Task: estimate the r²SCAN+rVV10//rev-vdW-DF2 result for the Langmuir–Hinshelwood step cyclo[CCHCHCHCH](a) + O(a) → cyclo[CCCHCHCH](a) + OH(a) over Ru(10-11) (remark: not checked against measurements).
Answer: energy of reaction with all species adsorbed separately 0.46 eV

Q: What does optB88-vdW//rev-vdW-DF2 give for SiClI2* -> SiI2* + Cl* on PtSi(011) with Si termination, in the b < a < c setting (remark: the same calculation in rev-vdW-DF2 missed its lab check; a bond is so stretched that an adsorbate may be little more than its pieces; an earlier saddle may be higher; further bonds break past the saddle)?
A: The Ea from the adsorbed reactant is 0.04 eV.

Task: estimate the DFT-r2SCAN result for the Al-F pair (Al on Mo's site and F off-centre on a vacant Mo site) in Mo [Im-3m] (108-site supercell, 3.77 Å apart, on lattice sites 4.46 Å apart, sharing 2 host neighbours, F beside 5 Mo) (remark: this method missed its lab check on indium's pairs in Cu and Ag; may include binding to the vacancy beside F; may not be converged with the k-mesh).
Answer: Eb (positive if bound) 0.006 eV

Q: What does r²SCAN on rescaled PBEsol geometries give for (0001) cleavage through a layer of substitutional Pd on Co sites in hexagonal cobalt [P63/mmc, No. 194] (4.78 Pd per nm² or 1 per 4 primitive cells of the plane, neutral cell, cut between atomic planes 1.98 Å apart) (remark: not checked against measurements)?
A: The ideal work of separation to form two relaxed surfaces is 3.90 J/m^2.

Task: estimate the r²SCAN+rVV10 result for tricarbonyl(1,3-cyclohexadiene)ruthenium adsorbed on AlN(0001) fully covered by NH2 and NH3 in a 3:1 ratio, one per top Al site (1.00 nm² cell) (remark: the polar slab has an unscreened field).
Answer: shortest H–N distance between the molecule and the surface (H in the molecule, N in the surface) 2.55 Å and Bader charge of the adsorbate -0.03 e

Task: estimate the HSE06-D3(BJ) on r²SCAN+rVV10 geometries result for NO/porous h-BN (one molecule, free-standing monolayer, one six-atom ring removed, one H on each of the 6 pore-edge atoms) (remark: r2SCAN+rVV10 missed its lab check on the few such cases measured; the molecule can also react with the sheet; partly strain, at r2SCAN+rVV10's lattice constant).
Answer: transition-state energy ETS for crossing the membrane, relative to the free gas 1.33 eV and ΔE‡ for passage through the sheet from the physisorption well 1.42 eV

Q: What does rev-vdW-DF2//r²SCAN+rVV10 give for atomic O adsorbed on fluorinated monoclinic ZrO2(-111), with 18.0 F per nm² (coverage 0.75 per nm²) (remark: not checked against measurements; the surface is metastable, as it has a lower form; a bond of the surface opens)?
A: The electronic adsorption energy ΔE_ads, exothermic negative is -2.10 eV and the adsorption energy per half O2 molecule consumed, free O2 as reference is 0.98 eV.

Task: estimate the CCSD(T)//ωB97X-D3(BJ) result for the vapor-phase conversion of MoCl4 into MoH(NH2)Cl4 via NH3 oxidative addition (remark: the same calculation in ωB97M-V missed its lab check on transition metals' reaction enthalpies; a species has a lower, rearranged form).
Answer: reaction enthalpy ΔHr (298 K) 93.1 kJ/mol

Q: What does RPBE ΔSCF on r²SCAN+rVV10 geometries give for an I atom (bonded to Ti of the surface; one of 2 alike) of reacted SiH2I2 (split into SiH2 (on Si and Ti) and 2 × I (on Ti)) on bare TiSi2 (001) substrate (C54 phase) (coverage 0.64 per nm²) (remark: not checked against measurements; the thin slab distorts; the surface is metastable, as it has a lower form; other products may be lower)?
A: The chemical shift of the iodine 3d5/2 binding energy relative to iodine bonded to silicon in SiH2I2 vapour, corrected by adding the work function of the adsorbate-free surface is -3.90 eV.

Task: estimate the rev-vdW-DF2 result for CH3CCC(CH3)O adsorbed on Ru/Si-terminated CsCl-type RuSi(110).
Answer: shortest C–Si bond length between adsorbate and surface 1.88 Å, shortest C–Ru bond length between adsorbate and surface 2.13 Å, shortest O–Si bond length between adsorbate and surface 1.79 Å, longest carbon-carbon bond length in the adsorbate 1.51 Å and intramolecular C–O bond length of the adsorbed species 1.32 Å

Q: What does transition-state theory on rev-vdW-DF2//r²SCAN+rVV10 (no better than guessing on published processes) give for the initial uptake of RuO4 after the inhibitor HCOOH (100 Pa; a full layer wherever it stays) on Cu(111) (bare) versus SiOCH, represented by methylated amorphous SiO2 with 2.8 Si–CH3 and 1.4 OH per nm² (precursor at 10 Pa) (remark: this method missed its lab check on sticking probabilities; first steps on ideal surfaces, not a film's selectivity; one patch of a glass that a learned potential made; the slab may have a lower form; this approach missed its lab check on selectivity; uptake on SiOCH may be too low)?
A: The decadic logarithm of the uptake rate ratio r(Cu(111))/r(SiOCH) at 350 °C is 6.5.

Task: estimate the HSE06 on r²SCAN geometries result for a Ga atom (bonded to 4 O; 3.10 Å from the defect) at an O vacancy (charge +2; the missing O was bonded to 1 Ga and 3 Zn; nearest metals Zn at 2.1 Å, Zn at 2.1 Å, Ga at 2.1 Å, Zn at 2.3 Å and Ga at 3.1 Å) in amorphous InGaZnO4 (a-InGaZnO4) (remark: such values missed their lab check; a learned potential made the glass).
Answer: ⁷¹Ga NMR quadrupolar coupling parameter C_Q 14.4 MHz

Task: estimate the B2GP-PLYP-D3(BJ)//ωB97X-D3(BJ) result for gaseous TaCl2Br (name: bromodichlorotantalum) (remark: the singlet is spin-contaminated, so the true gap may differ much; a ground state's spin is unsure).
Answer: singlet–triplet electronic energy gap (ES − ET) 0.00 eV

Task: estimate the transition-state theory on r²SCAN+rVV10 result for the reaction O-H* + Ru(acac)3 → O-Ru(acac)2* + Hacac (Ru(acac)3 = tris(acetylacetonato)ruthenium) on amorphous TiO2 with 4.1 OH per nm² (1.46 nm² cell, gas at 10 Pa) (remark: this method missed its lab check on sticking probabilities; a lower, reacted state exists; one patch of a glass that a learned potential made; the saddle covers only part of the step).
Answer: Arrhenius activation energy at 250 °C, relative to the adsorbed state 1.16 eV, log10(A / s⁻¹) for the reaction from the adsorbed state at 250 °C 12.3, lg(k/s⁻¹) for the reaction starting from the adsorbed state, 250 °C 1.2, log10(k_rev/s⁻¹) at 250 °C 3.1 and log10 of the reactive sticking probability at 250 °C -5.8

Task: estimate the r²SCAN+rVV10//rev-vdW-DF2 result for the reaction Cu(iPr-amd)* → Cu* + iPr-amd* on Al-terminated θ-CuAl2(001) precovered with 21.9 Cu per nm² (1.83 nm² cell, iPr-amd: N,N'-diisopropylacetamidinate) (remark: the same calculation in rev-vdW-DF2 missed its lab check on clean surfaces' barriers; the surface itself rearranges; the layer rearranges into a lower form than its reference; the saddle has no imaginary mode on a rigid slab; counts from the reactant's rearranged layer; the layer is metastable).
Answer: Ea from the adsorbed reactant 0.19 eV

Task: estimate the r²SCAN+rVV10 result for 12.5% Ce-substituted polar orthorhombic HfO2 (Pca21) with layer-by-layer dopant filling of adjacent cation planes normal to a (stress-free, Hf28Ce4O64 cell, uniform polarization reversal with the polar and spacer layers swapping roles) (remark: not checked against measurements).
Answer: energy of the switched state relative to the initial state, with the dopant sites unchanged -0.1 meV per formula unit and half of the polarisation reversal 2P_s along the c-axis 51.0 μC cm⁻²